XeF<sub>2</sub> adsorbed on amorphous Si<sub>3</sub>N<sub>4</sub> with 4.3 NH<sub>2</sub> and 4.3 NH per nm², adsorbed without dissociation, 0.86/nm² | r2SCAN+rVV10 (remark: one small patch, and a learned potential made the glass; the surface is metastable, as it has a lower form; at best metastable, as a reacted form is lower in r2SCAN+rVV10) | surface distortion energy: 0.07 eV | deformation energy of the adsorbate: 0.01 eV | interaction energy (E<sub>int</sub>) of the distorted fragments, adsorbate and surface: -0.58 eV | nonlocal dispersion contribution to the adsorption energy: -0.23 eV | change in zero-point energy upon adsorption: 0.01 eV | top harmonic vibrational wavenumber of the adsorbate: 520 cm-1
BuOH adsorbed on bare Ru(0001), adsorbed without dissociation, 0.99/nm² | r2SCAN+rVV10 | surface distortion energy: 0.04 eV | deformation energy of the adsorbate: 0.07 eV | interaction energy (E<sub>int</sub>) of the distorted fragments, adsorbate and surface: -1.40 eV | nonlocal dispersion contribution to the adsorption energy: -0.54 eV
BF<sub>3</sub> adsorbate on Si(111) with a complete Si–CH<sub>3</sub> termination layer, adsorbed without dissociation, 0.87/nm² | r2SCAN+rVV10 (remark: at best metastable, as a reacted form is lower in r2SCAN+rVV10) | surface distortion energy: 0.01 eV | deformation energy of the adsorbate: 0.01 eV | interaction energy (E<sub>int</sub>) of the distorted fragments, adsorbate and surface: -0.24 eV | nonlocal dispersion contribution to the adsorption energy: -0.11 eV | change in zero-point energy upon adsorption: 0.01 eV | top harmonic vibrational wavenumber of the adsorbate: 1445 cm-1
AlMe2Cl adsorbed on hydroxylated bixbyite Y2O3(111), with 3.1 bridging OH per nm², adsorbed without dissociation, 0.52/nm² | r2SCAN+rVV10 | surface distortion energy: 0.57 eV | deformation energy of the adsorbate: 0.96 eV | interaction energy (E<sub>int</sub>) of the distorted fragments, adsorbate and surface: -4.91 eV | nonlocal dispersion contribution to the adsorption energy: -0.39 eV